When SnSrTe2 (space group Cm) is calculated with MN15-L, the theoretical smallest direct gap is 0.800 eV.